HfZrO<sub>4</sub> (Pc), Y<sub>Hf</sub>–Al<sub>Zr</sub>, atomically ordered alloy, global-minimum geometry for each charge state q | HSE06 (remark: not checked against measurements) | minimum principal component of the elastic dipole tensor, charge state -2, Fermi level at the valence band maximum (positive for expansion): 1.6 eV | second-largest principal value of the elastic dipole tensor P<sub>ij</sub> at q = -2 with the Fermi level at the valence band edge (positive sign for expansion): 3.5 eV | largest eigenvalue of the defect force-dipole tensor at charge -2, with the Fermi level at the valence band edge (positive when the defect expands the lattice): 16.2 eV
unfunctionalized RuAl(110), ordered monolayer of the amine C8H19N (R-NH2 → RNH2*, R = octyl), grafting density 3.99 molecules/nm², 1 per simulation cell | rev-vdW-DF2 (remark: this kind of calculation missed its lab check; r2SCAN+rVV10's magnetism here may be an artefact; such changes were mostly too negative) | ΔWF upon coating: -2.61 eV
antiferrodistortive SrTiO<sub>3</sub>, Tc<sub>Ti</sub> center, total magnetic moment 2 μB for q = +1 and 3 μB for q = 0 | DD-r²SCAN + one-dimensional multiphonon theory with HSE06 coupling (remark: the carrier changes its orbital on the way; depends on the cell's size; may include a distortion of the host itself; from an extrapolated curve; such values missed their lab check badly, and real capture can be far faster) | direct non-radiative multiphonon capture cross-section for holes at 300 K, defect initially in charge state 0: 2.8e-17 cm²
atomic sulfur on the stepped (211) surface of iridium, 1.4 × 10¹⁴ S atoms/cm², lowest-energy position | rev-vdW-DF2 (remark: this method missed its lab check on pure metals) | binding energy of S on the surface with respect to gaseous H<sub>2</sub>S − H<sub>2</sub> (negative when exothermic): -2.54 eV
monoclinic Ga<sub>2</sub>O<sub>3</sub>, C<sub>O</sub>–C<sub>O</sub>, net charge +1, electron spin 1/2, host O sites with 3 bonds to Ga averaging 1.91 Å and 3 averaging 1.91 Å, symmetry close to Ci | HSE06 | spin population summed over all C atoms: 0.47 electrons | spin population summed over all Ga atoms: 0.33 electrons | spin population summed over all O atoms: 0.20 electrons
ZB GaAs, Si<sub>Ga</sub>–Cu<sub>Ga</sub>, charge -1, atom: Si with 4 As at 2.37 to 2.41 Å, part of the defect | r²SCAN ΔSCF (remark: such values missed their lab check; one k-point can split like atoms by about 0.3 eV; the frozen core may make Si's shifts 10 to 20% too large) | Si 2p BE shift referenced to the silicon-on-gallium defect with charge +1: -0.61 eV | initial-state contribution to the Si 2p core-level shift relative to substitutional Si on the Ga site in charge state +1: -0.59 eV | final-state screening term in ΔE<sub>B</sub>(Si 2p) relative to Si_Ga(q = +1): -0.02 eV
gaseous NiO, name: nickel monoxide | binary-encounter-Bethe (BEB) theory on Hartree-Fock orbitals with an ωB97M-V threshold (remark: not checked against measurements; its ionization threshold is unsure) | maximum total EI cross section: 5.43 Å² | electron energy at the peak of the ionisation cross section: 86 eV
alpha-Al<sub>2</sub>O<sub>3</sub>, Zr<sub>Al</sub>–Si<sub>Al</sub>, charge 0, C3 symmetry, atom: the defect's Si, with 3 O as neighbours | r2SCAN | on-site force constant along the stiffest axis (all other atoms fixed): 29.9 eV/Å² | on-site force constant along the intermediate principal axis (all other atoms fixed): 29.6 eV/Å² | minimum principal value of the onsite force-constant tensor Φ<sub>ii</sub> (all other atoms clamped): 29.5 eV/Å²
H<sub>3</sub>PO<sub>4</sub>-induced Sn–N bond rupture in the oxidized tin nitride surface model SnF<sub>3</sub>-NHSn(OH)<sub>3</sub> under aqueous conditions, extra explicit waters: 3, etchant: 1 M, path: new group binds to the metal first | ωB97M-V/SMD//B3LYP-D4 (remark: this method missed its lab check; includes the metal's uptake of water; the metal may hold too few waters; forms with a further bridge, which can be much lower, were left out) | reactant complex (RC) electronic energy relative to infinitely separated reactants: -262.0 kJ mol⁻¹ | ΔE‡_el (separated reactants → TS1, Sn-O bond formation): -234.0 kJ mol⁻¹ | E<sub>el</sub>(intermediate) − E<sub>el</sub>(separated reactants) with the bond intact and a new non-H2O ligand on the metal: -283.1 kJ mol⁻¹ | electronic energy change from the isolated reactants to transition state 2 (Sn-N bond dissociation): -202.9 kJ mol⁻¹ | electronic energy of the product complex relative to the isolated reactants: -302.1 kJ mol⁻¹
Zn4SeS3 (P-43m), W on Zn's site, an ordered alloy | r2SCAN | shortest W–S bond length, q = +2: 2.33 Å | off-centre displacement of the W atom at charge +2: 0.01 Å | shortest W–S bond length, q = 0: 2.36 Å | off-centre displacement of the W atom at charge 0: 0.01 Å
O-vacancy defect near the interface between SiO<sub>2</sub> and Si(001), 0.0 Å into the Si from interface 1, total charge 0, reaction: Si-Si + NH3 → Si-NH2 + H-Si | RPBE (remark: one path at one site in one model; the bonds that change differ from those named; may include a change elsewhere in the stack; not checked against measurements) | reaction energy ΔE<sub>r</sub> (E<sub>FS</sub> − E<sub>IS</sub>): 0.77 eV
amorphous Ta<sub>39</sub>Al<sub>14</sub>N<sub>47</sub> with one added Y atom, initially placed in the largest voids and relaxed, averaged over sites | r2SCAN (remark: this method missed its lab check; a learned potential made the glass; other atoms move most in some hops; single hops understate the barrier to diffusion) | minimum single-hop barrier: 1.98 eV | E<sub>sol</sub> at the saddle point of the easiest hop, referenced to bulk Y: 1.51 eV
Ga-Zn-O in the amorphous phase (Ga:Zn at. ratio 1:5), O atom (bonded to 4 Zn; 2.75 Å from the defect) at an O vacancy holding one H (charge -1; as H on metal; the missing O was bonded to 4 Zn; nearest metals Zn at 1.9 Å, Zn at 2.0 Å, Zn at 2.1 Å, Zn at 2.2 Å and Zn at 3.4 Å) | r2SCAN (remark: such values missed their lab check; a learned potential made the glass; it may ionize in a larger cell; metals trap two of the electrons, and in HSE06 such forms are almost never as stable as charge +1) | ¹⁷O NMR quadrupolar coupling parameter C_Q: 1.66 MHz | asymmetry parameter η of the electric field gradient tensor: 0.87
oxygen vacancy (V_O) close to the interface of gallium-terminated GaAs(001) with HfO<sub>2</sub>, 2.3 Å into the amorphous HfO2 from interface 2, the lower cation-terminated (001) face of GaAs against HfO2, at a site bonded to 3 Hf | HISS (remark: one site in one model; shallow levels aren't counted; the defect moves or rebonds away from this site; a lower structure may be missing) | stable charge state across the GaAs band gap: 2 e
bare (111)-oriented nickel surface, ordered monolayer of the amine C18H39N (R-NH2 → RNH2*, R = octadecyl), grafting density 3.85 molecules/nm², 1 per simulation cell | rev-vdW-DF2 (remark: this kind of calculation missed its lab check; such changes were mostly too negative) | ΔWF upon coating: -2.80 eV
wet-chemical oxidation of the Ge-Ge bond in a Ge(GeH<sub>3</sub>)(OH)F-GeH<sub>3</sub> cluster representing germanium by aqueous PAA (peracetic acid), stepwise oxidation mechanism, 3 additional explicit waters, etchant concentration 1 mol/L | ωB97M-V/C-PCM//B3LYP-D4 (remark: this method missed its lab check; probably too high, as this functional overestimates saddles with a long O-O bond) | G<sub>rel</sub> of TS2 (Ge–O formation + Ge–Ge scission + O–O scission + H transfer, 25 °C, zero at isolated reactants): 107.9 kJ mol⁻¹
reaction Rh(CH2CHCHCH2)(Cp)* → Rh(Cp)* + CH2CHCHCH2* on Rh(211) precovered with 7.3 CO per nm², slab cell with a surface area of 1.78 nm² | rev-vdW-DF2 (remark: this method missed its lab check on clean surfaces' barriers; the saddle has no imaginary mode on a rigid slab; a lower path may have been missed) | transition-state energy relative to the adsorbed reactant: 0.14 eV | E<sub>TS</sub> − E(gas-phase reactant): -2.97 eV
decomposition of SiHCl<sub>3</sub>* to SiHCl<sub>2</sub>* + Cl* over silicon-terminated NbSi<sub>2</sub>(10-12) with preadsorbed iodine (5.2 atoms/nm²), slab cell with a surface area of 1.53 nm² | harmonic transition-state theory on r²SCAN+rVV10//rev-vdW-DF2 (remark: the same calculation in rev-vdW-DF2 missed its lab check on clean surfaces' barriers; the surface itself rearranges) | log10(k<sub>f</sub>/s⁻¹) at 200 °C: -6.3 | log10(k<sub>f</sub>/s⁻¹) at 300 °C: -3.1 | log10(k<sub>f</sub>/s⁻¹) at 400 °C: -0.9
cubic La<sub>2</sub>O<sub>3</sub> (Ia-3), Ag<sub>La</sub> center, Wyckoff position 24d, 6-fold coordinated by O, mean distance 2.45 Å, chemical potentials at the lowest formation energy: Δμ(Ag) = 0 eV, Δμ(La) = -7.53 eV (referenced to the elements) | r²SCAN with HSE06 band edges (remark: an unsure finite-size correction; not checked against measurements) | E<sub>f</sub>(q = -4, E<sub>F</sub> = E<sub>VBM</sub>): 15.59 eV
hydroxylated m-HfO<sub>2</sub>(001) at a bridging OH coverage of 7.6 nm⁻², surface Hf atom (bonded to 6 O, and to C of the adsorbate; 1.1 Å below the adsorbate-free surface's top heavy atom) beside intact adsorbed CO, areal coverage of 0.95 per square nanometer | HSE06 ΔSCF on r²SCAN+rVV10 geometries (remark: its lab check passed, but had no case like this; less sure for a transition metal in a compound) | ΔBE(Hf 4f7/2) vs. the substrate peak: 0.05 eV
hydroxylated α-cristobalite SiO<sub>2</sub>(101) (single silanols, 4.9 OH/nm²), band of the rock of CH3 bonded to C (mixed with the C-O stretch of O bonded to Al and C; the 2nd highest in wavenumber of 3 such; one mode per cell) at the reacting site after the step O-SiMe3* + AlMe2(OiPr) → O-AlMe(OiPr)* + SiMe4 (earlier: SiMe3(NMe2) binds at O-H and loses NMe2 as HNMe2), 1.6 nm² per periodic cell | r²SCAN+rVV10 (remark: such values missed their lab check in r2SCAN+rVV10; the product may have lower forms) | harmonic normal-mode frequency: 1141 cm^-1
aqueous [Pb(C6H6O7)(H2O)5], distorted pentagonal pyramidal, singlet, ligand bound by 1 carboxyl O, protonated at alcohol O and carboxyl O; ligand, in any protonation state: citrate | B3LYP-D4/C-PCM with no outer waters | internuclear distance between the most positively charged H and the O bonded to it: 0.970 Å | ZPE: 656.5 kJ mol⁻¹ | number of atoms directly bonded to the lead atom: 6
dmap dissociation from adsorbed Al(C<sub>2</sub>H<sub>5</sub>)<sub>2</sub>(dmap) on Al-terminated Ni<sub>2</sub>Al<sub>3</sub>(10-11), dmap: 1-dimethylamino-2-propoxide | rev-vdW-DF2 | Al-O bond length in the transition state (breaking bond): 3.10 Å | ν‡ (magnitude of the imaginary frequency, fixed slab): 78 cm^-1 | net adsorbate charge at the transition state from Bader analysis: -0.74 e | ZPE correction to E<sub>a</sub>,fwd: -0.04 eV
protonolysis reaction SnCl<sub>2</sub>(g) + HBr(g) → SnBrCl(g) + HCl(g) | ωB97M-V//ωB97X-D3(BJ) | ratio of the Eckart tunneling-corrected to the uncorrected rate constant for the highest TS at 100 °C: 1 | ratio of the Eckart tunneling-corrected to the uncorrected rate constant for the highest TS at 200 °C: 1 | ratio of the Eckart tunneling-corrected to the uncorrected rate constant for the highest TS at 300 °C: 1 | ratio of the Eckart tunneling-corrected to the uncorrected rate constant for the highest TS at 400 °C: 1
Ti5Si3 (P63/mcm), S trapped at a vacancy of Ti, the lowest of the inequivalent Ti sites, S next to 5 Ti, including the vacancy's formation, S taken from S2 gas, removed Ti referred to the pure element | r2SCAN (remark: not checked against measurements; a site further from the vacancy may bind it more) | heat of solution without zero-point correction: -0.35 eV | ZPE-corrected solution energy: -0.31 eV
Si(110), with one H on each top Si atom, ordered monolayer of the alkyne C8H6 (Si-H* + R-C≡CH → Si-CH=CHR*, R = phenyl) | r²SCAN+rVV10 on rev-vdW-DF2 geometries (remark: not checked against measurements; a small difference, which magnifies errors) | reaction energy ΔE<sub>r</sub> per molecule inserted into the monolayer (from 3.19 to 4.79 molecules/nm², negative if downhill): -2.7 eV
a single Mn adatom on Ru(0001) under 3% of biaxial compression | r²SCAN+rVV10 (remark: this method missed its lab check on metal adatoms) | adsorption energy relative to the free atom (negative = bound): -3.531 eV
In-Zn-O in the amorphous phase (In:Zn at. ratio 1:3), O atom (neighbours Zn at 1.86 Å (which has 3 O), Zn at 1.95 Å (4 O), Zn at 2.02 Å (4 O), Zn at 2.12 Å (5 O); 2.69 Å from the defect) at an O vacancy (charge +2; the missing O was bonded to 1 In and 3 Zn; nearest metals Zn at 2.2 Å, Zn at 2.4 Å, Zn at 2.4 Å, In at 2.6 Å and Zn at 3.1 Å) | LAK ΔSCF on r²SCAN geometries (remark: not checked against measurements; a learned potential made the glass; without the cell's charged background, about 0.2 eV higher per unit of positive charge) | ΔBE(O 1s) relative to the O mean in the defect-free film: 0.11 eV
hydroxylated m-ZrO<sub>2</sub>(-111) at a bridging OH coverage of 4.5 nm⁻², N atom (in C11H24HfN3; bonded to 2 C and Hf; N-C 1.43 to 1.44 Å, N-Hf 2.10 Å) of reacted HfCp(NMe2)3 (turned into C11H24HfN3 (with H from the slab, on O)), areal coverage of 0.75 per square nanometer | HSE06 ΔSCF on r²SCAN+rVV10 geometries (remark: not checked against measurements; other products may be lower) | nitrogen 1s core-electron binding-energy shift relative to N bonded to 2 C and Hf in gaseous HfCp(NMe2)3, averaged over 3 such atoms: -0.83 eV
gaseous Co(SiCl3)(CO), name: carbonyl(trichlorosilyl)cobalt | binary-encounter-Bethe (BEB) theory on G0W0 levels//ωB97X-D3(BJ) (remark: not checked against measurements) | 70 eV total electron ionisation (EI) cross-section: 20.3 Å² | 100 eV total electron ionisation (EI) cross-section: 19.8 Å² | 200 eV total electron ionisation (EI) cross-section: 16.0 Å² | 500 eV total electron ionisation (EI) cross-section: 9.73 Å² | 1000 eV total electron ionisation (EI) cross-section: 6.00 Å²
GaN (P63mc) with Hg on 2.78% of the Ga sites (1.2×10²¹ cm⁻³), periodic array of neutral dopants, at the undoped r2SCAN lattice, no spin-orbit coupling | HSE06 on r²SCAN geometries (remark: not checked against measurements) | doped-to-pristine valence band velocity ratio with band folding removed, at the level reached by one hole per dopant: 0.91 | retained spectral weight of the unfolded valence band at the energy corresponding to one hole per dopant: 69 % | Hg share of the valence band at the Fermi level for one hole per dopant: 3.5 % | replaced-atom fraction of the undoped host valence band at the level that one hole per dopant would reach: 0.6 %
Nd-doped monoclinic ZrO<sub>2</sub> (P21/c) with Nd on 6.25% of cation sites and charge-compensating vacancies on 1.56% of O sites, epitaxially strained to the (111) plane of the polar phase at +2% biaxial strain, in its own lowest-energy orientation, single Zr<sub>30</sub>Nd<sub>2</sub>O<sub>63</sub> SQS | r²SCAN+rVV10 (remark: not checked against measurements) | energy above the polar Pca2_1 film: -2.6 meV per formula unit